Calculated properties

amorphous Al2O3 film surface with an areal OH density of 7.2/nm², reaction [C6H6N]* + MoOF4 → F* + [C6H6N]MoOF3 at a full inhibitor layer of aniline (bound by aniline + OH* → C6H6N* + H2O; 4.5 per nm²), 10 Pa gas pressure, 1.11 nm² cell / transition-state theory on optB88-vdW//r2SCAN+rVV10 (remark: not checked against measurements; from a constrained structure, not a true saddle; in the adsorbed product the ligand only bridges to the surface; one patch of a glass that a learned potential made; the slab has a lower form; the top may be a constrained point on the way into the layer; with estimated vibrations) / log10 of the reverse rate constant in s⁻¹ (400 °C) 6.9
Cu2O(100) with 5.6 bridging OH per 100 Å² (model for the native oxide on copper), reaction [C2H5O]* + HfCl4 → Cl* + [C2H5O]HfCl3 at a full inhibitor layer of ethanol (bound by EtOH + OH* → C2H5O* + H2O; 5.6 per nm²), less one molecule per cell,, 10 Pa gas pressure, 1.43 nm² cell / transition-state theory on r2SCAN+rVV10 (remark: not checked against measurements; from a constrained structure, not a true saddle; in the adsorbed product the ligand only bridges to the surface; other bonds change too; with estimated vibrations) / log10 of the reverse rate constant in s⁻¹ (250 °C) 8.5
amorphous HfO2 film surface with an areal OH density of 6.7/nm², reaction [C5H7O2]* + Hf(NMe2)4 → NMe2* + [C5H7O2]Hf(NMe2)3* (Hf(NMe2)4 = tetrakis(dimethylamido)hafnium) at a full inhibitor layer of acetylacetone (enol) (bound by Hacac + OH* → C5H7O2* + H2O; 3.3 per nm²), 10 Pa gas pressure, 1.19 nm² cell / transition-state theory on optB88-vdW//r2SCAN+rVV10 (remark: not checked against measurements; a product has no bond to the surface, and might desorb; from a constrained structure, not a true saddle; one patch of a glass that a learned potential made; with estimated vibrations) / log10 of the reverse rate constant in s⁻¹ (250 °C) -3.7
clean Co(0001), reaction C6H6N* + H2O → aniline + OH* at a full inhibitor layer of aniline (bound by aniline → C6H6N* + ½ H2; 2.0 per nm²), 10 Pa gas pressure, 1.47 nm² cell / transition-state theory on rev-vdW-DF2//r2SCAN+rVV10 (remark: r2SCAN+rVV10 missed its lab check on layers' densities and losses; an unconfirmed saddle; the reference surface isn't in its lowest form; the saddle covers only part of the step; the top comes before the co-reactant splits; with estimated vibrations) / log10 of the reverse rate constant in s⁻¹ (250 °C) 11.7 / log10 of the reaction probability per collision (250 °C) -4.4
bare Ru(0001), reaction HfCp(NMe2)3 → C11H22HfN3* + H* (by C-H scission; HfCp(NMe2)3 = (cyclopentadienyl)tris(dimethylamido)hafnium) at a full inhibitor layer of C6H6 (bound by C6H6 → C6H6*; 2.5 per nm²), 1.57 nm² cell, gas at 10 Pa / transition-state theory on optB88-vdW//r2SCAN+rVV10 (remark: not checked against measurements; includes a rearrangement of the surface; the inhibitors move aside, over an unknown barrier; with estimated vibrations) / log10 of the reverse rate constant in s⁻¹ (250 °C) 7.2
a-Si2N2O with NH2, OH and NH surface densities of 1.7, 3.4 and 3.4 nm⁻², reaction O-H* + SiHCl3 → O-SiHCl2* + HCl, 10 Pa gas pressure, 1.18 nm² cell / transition-state theory on HSE06-D3(BJ)//r2SCAN+rVV10 (remark: r2SCAN+rVV10 missed its lab check on sticking probabilities; its edge-sharing tetrahedra may be unusually reactive; one patch of a glass that a learned potential made; the adsorbed by-product has given its proton to another atom; the slab has a lower form) / log10 of the reverse rate constant in s⁻¹ (250 °C) 1.8
clean TiN(100) surface, reaction MoOCl4 → MoOCl3* + Cl*, 10 Pa gas pressure, 1.16 nm² cell / transition-state theory on r2SCAN+rVV10 (remark: this method missed its lab check on sticking probabilities; other bonds change too) / log10 of the reverse rate constant in s⁻¹ (250 °C) 3.4
clean W(110), reaction MoOF4 → MoOF3* + F* at a full inhibitor layer of acetic acid (bound by AcOH → C2H3O2* + ½ H2; 7.4 per nm²), 10 Pa gas pressure, 1.48 nm² cell / transition-state theory on rev-vdW-DF2//r2SCAN+rVV10 (remark: not checked against measurements; an unconfirmed saddle; each molecule is taken to wait as the bound ion; its electronic state is in doubt; the inhibitors move aside, over an unknown barrier; the top may be a constrained point on the way into the layer; with estimated vibrations) / log10 of the reverse rate constant in s⁻¹ (400 °C) 0.6
amorphous SiO2 with 4.1 OH per nm², reaction O-H* + Ru(PhEt)(Et-chd) → O-Ru(PhEt)(Et-chd·H)* (Ru(PhEt)(Et-chd) = (1-ethyl-1,4-cyclohexadiene)(ethylbenzene)ruthenium) at a full inhibitor layer of (dimethylamino)trimethylsilane (bound by SiMe3(NMe2) + H* → SiC3H9* + C2H7N; 2.8 per nm²), 1.45 nm² cell, gas at 10 Pa / transition-state theory on optB88-vdW//r2SCAN+rVV10 (remark: not checked against measurements; a higher saddle may lie on the way; a spectator ligand has slipped on or left its metal; an unconfirmed saddle; one patch of a glass that a learned potential made; the slab has a lower form; with estimated vibrations) / log10 of the reverse rate constant in s⁻¹ (250 °C) 5.3
amorphous Si3N4 with 4.3 NH2 and 4.3 NH per nm², reaction N-H* + WF6 → N-WF5* + HF, 1.16 nm² cell, gas at 10 Pa / transition-state theory on rev-vdW-DF2//r2SCAN+rVV10 (remark: this method missed its lab check on sticking probabilities; its edge-sharing tetrahedra may be unusually reactive; one patch of a glass that a learned potential made; the saddle may be that of another motion; the slab has a lower form) / log10 of the reverse rate constant in s⁻¹ (250 °C) 12.3 / log10 of the reaction probability per collision (250 °C) -0.7
clean Mo(110), reaction C6H17N2Si* + H2O → SiMe2(NMe2)2 + OH* at a full inhibitor layer of bis(dimethylamino)dimethylsilane (bound by SiMe2(NMe2)2 → SiC6H17N2* + ½ H2; 2.0 per nm²), 10 Pa gas pressure, 1.54 nm² cell / transition-state theory on rev-vdW-DF2//r2SCAN+rVV10 (remark: r2SCAN+rVV10 missed its lab check on layers' densities and losses; other bonds change too) / log10 of the reverse rate constant in s⁻¹ (250 °C) 2.5
amorphous Ta2O5 with 4.7 OH per nm², reaction O-H* + Si(nPr)(OMe)3 → O-Si(nPr)(OMe)2* + MeOH (Si(nPr)(OMe)3 = trimethoxy(propyl)silane), 1.27 nm² cell, gas at 10 Pa / transition-state theory on HSE06-D3(BJ)//r2SCAN+rVV10 (remark: r2SCAN+rVV10 missed its lab check on sticking probabilities; one patch of a glass that a learned potential made; other bonds change too; the saddle may be that of another motion; the slab has a lower form) / log10 of the reverse rate constant in s⁻¹ (250 °C) -3.9
NiSi(010) (bare, space group Pnma, shortest axis b), reaction [C4H9S]* + HfCl4 → Cl* + [C4H9S]HfCl3* at a full inhibitor layer of butanethiol (bound by BuSH → C4H9S* + H*; 4.4 per nm²), 10 Pa gas pressure, 1.13 nm² cell / transition-state theory on rev-vdW-DF2//r2SCAN+rVV10 (remark: not checked against measurements; other bonds change too; the slab has a lower form; with estimated vibrations) / log10 of the reverse rate constant in s⁻¹ (250 °C) 4.3
native oxide of Co metal (wurtzite CoO(0001) model, 5.7 bridging OH groups per nm²), reaction HfCl4 → HfCl3* + Cl* at a full inhibitor layer of aniline (bound by aniline + OH* → C6H6N* + H2O; 3.6 per nm²), 10 Pa gas pressure, 1.40 nm² cell / transition-state theory on r2SCAN+rVV10 (remark: not checked against measurements; from a constrained structure, not a true saddle; other bonds change too; the constraint may raise the top; with estimated vibrations) / log10 of the reverse rate constant in s⁻¹ (250 °C) 3.3
bare Cu(111), reaction [C5H7O2]* + HfCp2Cl2 → Cl* + [C5H7O2]Hf(C5H5)2Cl* (HfCp2Cl2 = dichlorobis(cyclopentadienyl)hafnium) at a full inhibitor layer of acetylacetone (enol) (bound by Hacac → C5H7O2* + ½ H2; 2.7 per nm²), 1.48 nm² cell, gas at 10 Pa / transition-state theory on optB88-vdW//r2SCAN+rVV10 (remark: not checked against measurements; a higher saddle may lie on the way; a product has no bond to the surface, and might desorb; an unconfirmed saddle; with estimated vibrations) / log10 of the reverse rate constant in s⁻¹ (250 °C) -1.9
Si(100)-(2×1), with one Cl on each dimer atom, reaction HfCl4 → HfCl4 (which only trades Cl with the surface, and is left with no bond to it), 1.18 nm² cell, gas at 10 Pa / transition-state theory on ωB97M-V//r2SCAN+rVV10 (remark: r2SCAN+rVV10 missed its lab check on sticking probabilities; a product has no bond to the surface, and might desorb) / log10 of the reverse rate constant in s⁻¹ (250 °C) 3.6